Computed values

Calculations on a surface Co atom (bonded to 7 Si, and to Si of the adsorbate; 0.4 Å below the adsorbate-free surface's top heavy atom) beside reacted SiH(NMe2)3 (split into C6H18N3Si (on Co and Si) and H (on Co)) on bare CoSi2(111), ending in a Si-Co-Si trilayer (coverage 0.91 per nm²) with r2SCAN+rVV10 (remark: other products may be lower) yield a shortest Co-Si bond distance of 2.23 angstrom, a Co-Si bond length (max) of 2.44 angstrom and a Co–Si bond length to the adsorbate of 2.20 angstrom.